| compound | symmetry | system | method | remark | result | measured |
|---|---|---|---|---|---|---|
| Ta5Mo3 | I4mm, tetragonal | substitutional Zr on the Ta site (Zr(Ta)) (site 1 of 4), site fraction 1/20 | TM | - | density of states within about 0.4 eV of the Fermi energy 0.943 states/eV per atom | - |
| (11-20) YCuS2 surface | P3m1, trigonal | slab thickness = 3.9 Å | MS1 | doubtful: it includes the strain energy of another functional's geometry | specific surface energy 0.52 J m-2 | - |
| ordered Mg0.4Cd0.6S | Imm2, orthorhombic | - | HISS+SOC | - | computed band gap 3.20 eV | - |
| MgCd5S2Se4 | R3, rhombohedral | neutral vacant Cd site (Va(Cd)) (next to 4 Se), supercell of 24 atoms | B3LYP | doubtful: the moment doesn't fit the electron count, so bands are partly filled on this k-mesh | computed widest DOS gap near the Fermi level E_F 1.469 eV; computed electronic gap between occupied and empty levels 0.000 eV; total spin moment m_s of the cell 1 μB; maximum spin magnetic moment on a single atom 0.445 μB | - |
| Rh3Bi2S2 | I2_13, cubic | - | DFT (r2SCAN) | - | density of states within about 0.4 eV of the Fermi energy 0.480 states/eV per atom | - |
| anti-NiAs-type NbN | - | substitutional Pb on the Nb site (Pb(Nb)), site fraction 1/18 | optB88-vdW | - | density of states within about 0.4 eV of the Fermi energy 0.261 states/eV per atom | - |
| Cu3ScAl2SiSe8 | P-4, tetragonal | - | PET-OMat-S (machine-learned potential) | - | Voigt–Reuss–Hill shear modulus 19.87 GPa; VRH Young's modulus 52.68 GPa; elastic tensor component C11 68.57 GPa; elastic tensor component C12 35.07 GPa; elastic tensor component C13 44.52 GPa; elastic tensor component C33 70.28 GPa | - |
| (1 0 0) Ca2MgSe3 surface | Immm, orthorhombic | slab thickness = 4.0 Å | DFT (r2SCAN) | - | specific surface energy 0.65 J m-2 | - |
| RbMgSbBr6 | P312 | - | PET-OMat-S (machine-learned potential) | without LO-TO splitting | top zone-centre optical mode 234 cm⁻¹ | - |
| TaRh | - | (001) film, ~11 Å thick ({0001} of the parent hexagonal lattice), outermost Rh replaced by Cu | DFT (r2SCAN) | - | E_vac − E_F 4.63 eV | - |
| ordered Sc0.5Ga0.5N | R-3m, rhombohedral | neutral antisite Ga on the Sc sublattice (Ga(Sc)), 28-atom host supercell, chemical potentials taken from the elemental phases | DFT (r2SCAN) | - | E_form 3.92 eV | - |
| HfPtNiIn | - | (110) film, ≈9 Å thick, In → Ga substitution at the outermost In sites | hybrid DFT (HSE06) | - | E_vac − E_F 4.18 eV | - |
| Co2NiPt2 | Amm2, orthorhombic | - | DFT (r2SCAN) | - | formation energy from the elements -0.11 eV atom⁻¹ | - |
| RbBr | R3m | - | hybrid DFT (HSE06) | - | computed band gap 5.23 eV | RbBr (rocksalt, Fm-3m): band gap = 7.4 eV |
| α-SnS | - | - | r2SCAN0 | - | computed widest DOS gap near the Fermi level E_F 2.145 eV; computed electronic gap between occupied and empty levels 2.145 eV | band gap = 1.09 eV (orthorhombic, 300 K) |
| (11-20) LiLuTe2 surface | P-3m1, trigonal | slab thickness = 8.4 Å | r2SCAN+D3(BJ)-ATM | - | specific surface energy 0.69 J m-2 | - |
| (0 0 1) Cr4AlTe8 surface | F-43m, cubic | slab thickness = 16.6 Å | DFT-PBEsol | - | specific surface energy 0.27 J m-2 | - |
| (1 1 0) Al2O3 surface | C2/c, monoclinic | slab thickness = 9.3 Å | hybrid DFT (HSE06) | - | computed lowest direct bandgap 5.524 eV | bulk Al2O3 (α, R-3c): band gap = 8.7 eV (single crystal) |
| VCoSi | R-3m, rhombohedral | substitutional Mn on the Co site (Mn(Co)) (next to 2 Si and 6 V), 12.5% Mn substitution | DFT (r2SCAN) | - | lattice parameter along the a axis 3.737 angstrom; unit-cell edge length c 19.83 angstrom; mean dopant–neighbour distance over the 8 closest atoms 2.356 angstrom; atomic volume change ΔΩ/Ω_0 0.181 % | - |
| CsKZnSn | P2_1/m, monoclinic | substitutional Si on the Sn site (Si(Sn)), site fraction 1/8 | hybrid DFT (HSE06) | - | ΔE_sub 0.78 eV | - |
| AgCu2 | Fd-3m, cubic | - | WC | - | density of states within about 0.4 eV of the Fermi energy 0.316 states/eV per atom | - |
| TiTa2WN4 | P3m1, trigonal | substitutional Pb on the Ta site (Pb(Ta)) (site 1 of 2), site fraction 1/8 | r2SCAN+SOC | - | ΔE_sub 7.17 eV | - |
| Y3Cu2Zn4 | - | (001) film, thickness t ≈ 8 Å (ordered-cell indices), Lu substitution at the outermost Y sites | hybrid DFT (HSE06) | - | computed band gap 0.00 eV | - |
| La2Ni | C2/m | (110) surface, 14.0 Å film | hybrid DFT (HSE06) | - | density of states within about 0.2 eV of the Fermi energy 0.906 states/eV per atom | - |
| CsBF4 | Pnma, orthorhombic | - | DFT (LDA) | doubtful: it includes the strain energy of another functional's geometry | formation energy from the elements -3.20 eV atom⁻¹ | formation enthalpy = -1887.8 kJ/mol (298 K) |
| MnSeO4 | Pnma | - | DFT (LDA) | not the ground state | maximum spin magnetic moment on a single atom 4.793 μB | ordered moment = 5 μB (CuSO4 type, for Mn, neutron diffraction) |
| rhombohedral perovskite LaCuO3 | - | substitutional Mn on the Cu site (Mn(Cu)), site fraction 1/8 | DFT (r2SCAN) | - | lattice parameter along the a axis 5.500 angstrom; unit-cell edge length c 13.19 angstrom; mean dopant–neighbour distance over the 6 closest atoms 1.901 angstrom; atomic volume change ΔΩ/Ω_0 0.545 % | - |
| Mg3Y3Rh2Zn | P-62m, hexagonal | - | r2SCAN+D3(BJ) | - | density of states within about 0.2 eV of the Fermi energy 0.580 states/eV per atom | - |
| (0 1 0) AgBi2S3Cl surface | P2_1/m, monoclinic | slab thickness = 4.0 Å | HSE06@PBE | - | computed lowest direct bandgap 2.504 eV | - |
| Mg3ZnSn2O8 | Imm2, orthorhombic | neutral vacant O site (Va(O)) (next to 1 Mg, 2 Sn and 1 Zn), supercell of 28 atoms | GW (G0W0@r2SCAN) | - | computed widest DOS gap near the Fermi level E_F 2.771 eV; computed electronic gap between occupied and empty levels 2.771 eV | - |
| (11-20) Nb2C surface | P-3m1, trigonal | slab thickness = 7.8 Å | BLYP | doubtful: it includes the strain energy of another functional's geometry | specific surface energy 2.30 J m-2 | - |
| Cr | Pm-3n | Zr substituting for Cr (12-fold site), 1 in 32 | HISS | - | density of states within about 0.4 eV of the Fermi energy 0.454 states/eV per atom | - |